Calculations on FeBe$_{3}$ (Pm$\bar{3}$m, no. 221) with r2SCAN yield a compression modulus of 154 GPa.
With r2SCAN, we obtain for Heusler Co$_{2}$MnGa (Fm$\bar{3}$m, no. 225) a compression modulus of 194 GPa.